Computed values

| Compound | Space group | Case | Method | Remark | Result |
|---|---|---|---|---|---|
| amorphous Ga-Zn oxide (Ga:Zn = 1:5) | - | O atom (bonded to 4 Zn; 3.90 Å from the defect) at interstitial H (charge -1; as H on metal; nearest metals Zn at 1.6 Å, Zn at 1.7 Å, Zn at 3.1 Å, Zn at 3.5 Å and Ga at 3.5 Å) | HSE06 on r2SCAN geometries | such values missed their lab check; a learned potential made the glass; usually not the lowest form at this charge; includes a lasting rearrangement of the glass | quadrupole coupling C_Q of ¹⁷O -2.08 MHz |
| initially bare amorphous HfO$_{2}$, with O replaced by 2 F at 7.5 per nm² | - | recoil ejection of HfF from the surface, kick along the outward normal to the group HfF as a whole, which has 1 Hf-O and 5 Hf-F bonds to the surface and whose Hf lies 2.21 Å below the highest atom, 1.19 nm² cell at 0 K, one trajectory after a recoil of 15.19 eV, the departing fragment being the kicked atoms with any ligands that hung on them, less any that have broken away | r2SCAN molecular dynamics | may be off, as the trajectory didn't conserve energy well; a learned potential made the glass | greatest force pulling the departing fragment back 6.61 eV/Å; rise of the departing fragment at the greatest force 1.34 Å |
| OH/H-terminated Si$_{0.5}$Ge$_{0.5}$(100) (OH on Si and H on Ge of each dimer, alternating sides along the row) | - | F atom (bonded to Ge of the surface; accepting an H bond from O) of reacted XeF2 (split into Xe (with no bond to the surface), F (on Ge) and F (on Si)), coverage 0.82 per nm² | PBEsol ΔSCF on r2SCAN+rVV10 geometries | its lab check passed, but had no case like this; one random arrangement of the alloy; other products may be lower | core-level F 1s binding energy (from the vacuum level of the adsorbate-free surface, calibrated to one measured line) 688.93 eV |
| polar Pca2₁ Hf$_{0.5}$Zr$_{0.5}$O$_{2}$ containing Mg on 3.12% of cation sites together with compensating O-site vacancies on 1.56% of O sites | - | (001) film at +1% biaxial strain, one quasi-random Zr16Hf15MgO63 cell, uniform polarization reversal with oxygen crossing the cation planes, through Pbcm | PBEsol | not checked against measurements | switching barrier 149.2 meV per formula unit; energy of the reversed state relative to the start, with the dopants left in place 0.5 meV per formula unit; spontaneous polarization (half the charge switched along c) 67.0 μC/cm² |
| near-interfacial oxygen vacancy in the Al$_{2}$O$_{3}$/In$_{0.5}$Ga$_{0.5}$As(110) system | - | 1.8 Å into the amorphous Al2O3 from interface 2, the lower (110) face of In0.5Ga0.5As against Al2O3, at a site bonded to 3 Al | HSE06 | one site in one model | net spin moment (charge state 0) 0.00 μB; shortest distance across the vacancy, Al-Al (charge state 0) 2.85 Å |
| a shorted capacitor of wurtzite Al0.67Sc0.33N (0001) between Ti-ended TiN(111) electrodes | - | 8 cation planes thick, ordered alloy with zigzag chains of the rarer cation, rock-salt TiN strained to fit the film, abrupt single-domain model, with 1/3 N removed and 1/3 O added for each outermost cation at its top interface, polarized toward the top interface, at the interface that the polarization points away from | r2SCAN+rVV10 | not checked against measurements; the electrode is strained by up to 5.6% | distance from the film's outermost cations to the electrode's first plane 2.46 Å; buckling of the electrode's first plane 0.08 Å; Bader charge of the nearer half of the electrode 5.71 e/nm²; mean Bader charge of the film's outermost N -2.18 e; greatest height of the film's N beyond its outermost cations 0.84 Å |
| Σ9 (221) symmetric tilt grain boundary about the [1$\bar{1}$0] axis in CsCl-type RuAl with Co in place of Al | - | 1.25 solute atoms per nm² | r2SCAN + Landauer transport | this method missed its lab check on pure metals' clean boundaries; what a magnetic solute adds depends strongly on the functional; the functionals differ on the solute's moment; may not be converged | specific resistance added to the clean boundary's 0.147 fΩ m²; specific resistance 0.997 fΩ m²; mean electron reflection probability 57.9 %; Landauer conductance per area 0.5806 ×10¹⁵ S/m² |
| uncovered (0001) face of ruthenium | - | band of the symmetric W-F stretch of F bonded to W (one mode per cell) at the reacting site after the step WF5* → WF4* + F* (earlier: WF6 dissociates at its bond to F), 1.0 nm² cell | r2SCAN+rVV10 | such values missed their lab check in r2SCAN+rVV10; the product may have lower forms | harmonic wavenumber 695 cm-1 |
| a-InGaO (In:Ga = 1:5) | - | O atom (bonded to 3 Ga; 3.70 Å from the defect) at interstitial H (charge -1; as H on metal; nearest metals Ga at 1.5 Å, In at 2.5 Å, Ga at 2.8 Å, Ga at 2.9 Å and Ga at 3.2 Å) | r2SCAN | not checked against measurements; a learned potential made the glass; usually not the lowest form at this charge; without the cell's charged background, about 0.2 eV higher per unit of positive charge; with the core hole its sign may differ | initial-state O 1s binding-energy shift (relative to its element's mean in the defect-free film) 0.06 eV; initial-state O 1s binding-energy shift (relative to the same atom without the defect) 0.18 eV |
| c-BN | - | substitutional Mg on the B site, charge +1, spin 1, about C3v symmetry, nucleus: B with 4 N at 1.56 to 1.57 Å, 2.77 Å from the atom with the most spin, mean of 3 alike | HSE06 | probably depends on the cell's size; in a test radical the isotropic part was over 25% off the all-electron value | principal ¹¹B hyperfine value (smallest in size) -1.79 MHz; principal ¹¹B hyperfine value (middle in size) -2.36 MHz; principal ¹¹B hyperfine value (largest in size) -2.67 MHz; core-polarization part of the isotropic ¹¹B hyperfine coupling 0.18 MHz |
| Ga-doped layered hexagonal ZnO with charge-compensating cation vacancies (Ga on 4.17%, vacancies on 2.08% of cation sites), layers held flat | - | stress-free, one quasi-random Zn45Ga2O48 cell | r2SCAN+rVV10 | - | lattice constant a 3.409 Å; lattice constant c 4.435 Å |
| TiN | Fm-3m | in shear on (111) along [11-2], other stresses relaxed | r2SCAN | past the first instability in r2SCAN | lowest phonon frequency (over a small supercell's wavevectors without the translations, negative if imaginary, at 17.5% shear strain) -1.42 THz; lowest phonon frequency (over a small supercell's wavevectors without the translations, negative if imaginary, at 21% shear strain) -2.51 THz; lowest phonon frequency (over a small supercell's wavevectors without the translations, negative if imaginary, at 24.5% shear strain) -3.45 THz; lowest phonon frequency (over a small supercell's wavevectors without the translations, negative if imaginary, at 38.5% shear strain) -9.91 THz |
| amorphous In-Ga-Zn oxide (In:Ga:Zn = 1:4:1) | - | H atom (neighbours Ga at 1.66 Å (which has 5 O), Zn at 1.84 Å (4 O); nearest O at 2.49 and 2.52 Å) at interstitial H (charge -1; as H on metal; nearest metals Ga at 1.7 Å, Zn at 1.8 Å, Ga at 2.8 Å, Ga at 3.0 Å and Ga at 3.1 Å) | LAK on r2SCAN geometries | such values missed their lab check, which had only other elements; a learned potential made the glass; usually not the lowest form at this charge | quadrupole coupling C_Q of ²H 0.049 MHz; field-gradient asymmetry η 0.66 |
| acetylacetone (enol) adsorbed on bare rutile GeO2(110) | - | coverage 0.93 per nm², intact | r2SCAN+rVV10 | at best metastable, as a reacted form is lower in r2SCAN+rVV10 | deformation energy of the surface 0.49 eV; deformation energy of the adsorbate 0.23 eV; interaction energy of the deformed adsorbate and surface -2.60 eV; nonlocal dispersion term of the adsorption energy -0.59 eV |
| Si–C bond cleavage in the SiC or SiCO cluster model SiF$_{3}$-CH$_{2}$CH$_{2}$SiH$_{3}$ by HF in aqueous solution | - | 3 further explicit waters, etchant at 1 mol/L, associative path | ωB97M-V/SMD//B3LYP-D4 | this method missed its lab check | Gibbs energy of the reactant complex relative to the separated reactants (25 °C) 30.2 kJ/mol; Gibbs energy of the first transition state relative to the separated reactants (Si-F forms and 2 H transfers, 25 °C) 45.2 kJ/mol; Gibbs energy of the intermediate relative to the separated reactants (adduct, 25 °C) 25.2 kJ/mol; Gibbs energy of the second transition state relative to the separated reactants (Si-O forms, Si-C breaks and 2 H transfers, 25 °C) 136.6 kJ/mol; Gibbs energy of the product complex relative to the separated reactants (25 °C) -78.8 kJ/mol |
| thermal ALD of Pt on Pt(111) using sequential pulses of Pt(acac)2, O$_{2}$ and CH$_{3}$OH | - | doses: 10 Pa for 2 s then 100 Pa for 10 s then 100 Pa for 10 s, with 5 s purges, acac: acetylacetonate | a mean-field microkinetic model on optB88-vdW//rev-vdW-DF2 (worse than guessing on published processes) | this model missed its lab check; depends on steps whose barriers are unknown; the model has no sink for the precursor's carbon, so any that stays limits growth; no growth of Pt, with solid C favoured; that may be false, as this functional puts deposition too far uphill | net Pt growth per cycle (100 °C) 0.086 atoms/nm² |
| amorphous In-Ga oxide (In:Ga = 1:2) | - | O atom (bonded to 2 In and 1 Ga; 3.04 Å from the defect) at an O vacancy holding two H (charge +2; as one H on metal and a hydroxyl; the missing O was bonded to 2 In and 1 Ga; nearest metals Ga at 1.9 Å, In at 2.7 Å, Ga at 3.0 Å, Ga at 3.2 Å and In at 3.4 Å) | r2SCAN | not checked against measurements; a learned potential made the glass; without the cell's charged background, about 0.2 eV higher per unit of positive charge; with the core hole its sign may differ | initial-state O 1s binding-energy shift (relative to its element's mean in the defect-free film) 0.15 eV; initial-state O 1s binding-energy shift (relative to the same atom without the defect) 0.19 eV |
| bixbyite Y$_{2}$O$_{3}$ | - | Ge–F defect pair (Ge$_{\mathrm{Y}}$–F$_{\mathrm{O}}$), charge 0, on the Y site with 6 O at 2.28 Å, atom: Y with 5 O at 2.23 to 2.32 Å and 1 F at 2.25 Å, 2.2 Å from the defect | PBEsol ΔSCF on r2SCAN geometries | such values missed their lab check, which had only other elements | core-level Y 3d binding-energy shift (relative to the same site in the perfect crystal) 0.22 eV; core-level Y 3d binding-energy shift (relative to the mean over Y's sites in the perfect crystal) 0.19 eV |
| initially clean α-MoO$_{3}$(010) slab in which 1.5 oxygen atoms per nm² have each been exchanged for 2 Cl | - | reaction O(surface) + Cl2(g) → 2 Cl(surface) + 1/2 O2(g), 1.29 nm² cell | RPBE//r2SCAN+rVV10 | not checked against measurements; a rebuilt layer, which a real surface needn't reach; the slab may be too thin | mean reaction energy (from zero up to this coverage) 1.42 eV |
| reaction of the silicon oxynitride model cluster Si(OH)$_{3}$-OSi(NH$_{2}$)$_{3}$ with aqueous F⁻ to break the Si–O bond | - | 3 further explicit waters, etchant at 1 mol/L, associative path | ωB97M-V/C-PCM//B3LYP-D4 | this method missed its lab check; the change with temperature is unreliable | log10 of the Eyring rate per bond in s⁻¹ (80 °C, 1 mol/L of etchant) 2.3 |
| bare InAs(110) | - | band of the rock of CH3 bonded to Si (mixed with the antisymmetric Si-C stretch of CH3 bonded to Si; the 2nd highest in wavenumber of 3 such; 2 modes per cell) at the reacting site after the step SiMe3(NMe2) → SiMe3* + NMe2*, 1.6 nm² cell | PBEsol | the product may have lower forms | harmonic wavenumber (intensity-weighted mean) 731 cm-1 |
| the aqueous cleavage of the Sn-N bond of SnF3-NHSn(OH)3 (a cluster model of the oxidised surface of a nitride of Sn) by OH⁻ | - | 3 further explicit waters, etchant at 1 mol/L, hydrolysis | ωB97M-V/SMD//B3LYP-D4 | this method missed its lab check; rough, as its top isn't a saddle; the metal has fewer neighbors than in many solids, so may react far more easily than its film; the metal may hold too few waters; ωB97M-V's barriers on metals are below measured ones; forms with a further bridge, which can be much lower, were left out | gas-phase electronic part of the Gibbs energy barrier at 25 °C 63.3 kJ/mol; continuum solvation part of the Gibbs energy barrier at 25 °C 31.7 kJ/mol; zero-point part of the Gibbs energy barrier at 25 °C -1.6 kJ/mol; thermal enthalpy part of the Gibbs energy barrier at 25 °C 0.9 kJ/mol; entropic (-TΔS) part of the Gibbs energy barrier at 25 °C -2.8 kJ/mol |
| gaseous Co(SiHCl2)(tmeda)Cl | - | tmeda: tetramethylethylenediamine | PW6B95-D3(BJ)//ωB97X-D3(BJ) | - | energy of the doublet relative to the quartet 33.4 kJ/mol |
| Al | Fm$\bar{3}$m, cubic | randomly distributed As_Al substitutional defects, 2.9 per 100 lattice sites | LDA on PBEsol geometries | - | density of states at the Fermi level 0.41 states/(eV atom) |
| polar orthorhombic (Pca21) ZrO2 with uncompensated vacancies on 1.56% of the O sites | - | (111) film at -2% biaxial strain, Zr32O63 cell | r2SCAN+rVV10 | - | mean polar displacement of the anions from their fluorite sites 0.315 Å |
| ZrO$_{2}$(001) (monoclinic, clean surface) | - | etch step Cl2(g) → Cl (on 1 O and 2 Zr) + Cl (on 1 Zr) (Cl2 breaking its Cl-Cl bond), 1.07 nm² cell | r2SCAN+rVV10 | the surface is metastable, as it has a lower form | highest occupied level of the slab (before the step, relative to vacuum) -7.34 eV; lowest unoccupied level of the slab (before the step, relative to vacuum) -3.37 eV |
| oxygen vacancy near the interface of silicon (001) with Si$_{2}$N$_{2}$O | - | 4.5 Å into the amorphous Si2N2O from interface 1, at a site bonded to 2 Si | HISS | one site in one model; shallow levels aren't counted | stable charge across the gap of Si 0.00 e |
| second transition state for cleavage of the Si–O bond in the SiO$_{2}$ cluster model SiF$_{3}$-OSi(OH)$_{3}$ by OH⁻ in water | - | no further explicit waters, etchant at 1 mol/L, associative path; at this point: Si-O breaks and H transfer | B3LYP-D4/C-PCM | - | Si-O distance (bond to the leaving group) 2.576 Å; magnitude of the imaginary frequency 172 cm-1 |
| wurtzite ZnO with In on 8.33% of the cation sites and compensating vacancies on 4.17% of the cation sites | - | stress-free, one quasi-random Zn42In4O48 cell | PBEsol | the same calculation in r2SCAN+rVV10 missed its lab check; the gap is narrow, which makes responses unsure | optical permittivity perpendicular to c 5.41; optical permittivity along c 5.38 |
| reaction Ti(CH$_{3}$)Cl$_{3}$* → TiCl$_{3}$* + CH$_{3}$* on Si-terminated C54-TiSi$_{2}$(111) precovered with 17.6 Ti per nm² | - | 1.36 nm² cell | harmonic transition-state theory on r2SCAN+rVV10//rev-vdW-DF2 | the same calculation in rev-vdW-DF2 missed its lab check on clean surfaces' barriers; may be too fast, as any rise to the separated fragments isn't counted | log10 of the reaction probability per collision from the gas (300 °C) 0.0 |
| the reaction Si2H6* → SiH3SiH2* + H* on Si-terminated TaSi2(10-12) precovered with 7.9 Br per nm² | - | 1.53 nm² cell | harmonic transition-state theory on r2SCAN+rVV10//rev-vdW-DF2 | the same calculation in rev-vdW-DF2 missed its lab check on clean surfaces' barriers; the layer has a lower arrangement that the search missed; the saddle has no imaginary mode on a rigid slab; the surface itself rearranges; the layer rearranges into a higher form than its reference, and a lower one may exist; may include a further rebuilding of the surface; DFT didn't follow the whole path | log10 of the reaction probability per collision from the gas (300 °C, if the layer doesn't block it) -11.0 |
| one fluorine atom introduced into the amorphous Ta$_{50}$N$_{32}$O$_{18}$ structure | - | in one cell, at the highest saddle of the easiest endless path, with nearby atoms Ta 2.00, Ta 2.12, Ta 2.19 Å away, without zero-point energy | PBEsol on rescaled r2SCAN geometries | not checked against measurements; a cell of the glass isn't fully settled; the settled glass's own saddles weren't calculated, which makes the barrier unsure; for H in metallic glasses such barriers are mostly above the measured ones; a learned potential made the glass | activation energy of permeation (per atom, from F2 gas) -1.58 eV; activation energy of diffusion 3.03 eV |